formula	case	functional	remark	result
loss of one H atom from adsorbed CH$_3$CH(CH$_3$)NH$_2$ to the surface, forming CH$_3$CH(CH$_2$)NH$_2$* and H*, on Al-terminated NiAl(100)	-	r2SCAN+rVV10//rev-vdW-DF2	not checked against measurements	surface reaction energy ΔE, each adsorbate in its own cell -0.88 eV
dissociation of adsorbed HCOOH to adsorbed HCO and OH on the Mo(110) surface with CH$_2$CHCH$_2$ preadsorbed at a coverage of 2.7 nm⁻²	1.12 nm² cell	optB88-vdW//rev-vdW-DF2	the same calculation in rev-vdW-DF2 missed its lab check on clean surfaces' barriers	forward barrier E$_a$,fwd, referenced to the adsorbed reactant 0.31 eV